DFT results

r2SCAN+rVV10 run on rhombohedral F6GaKTl2 [R-3] finished: magnetic moment per atom = 0.00 μ_B/atom
PBE run on hexagonal Os2Zr [P6_3/mmc] finished: magnetic moment per atom = 0.00 μ_B/atom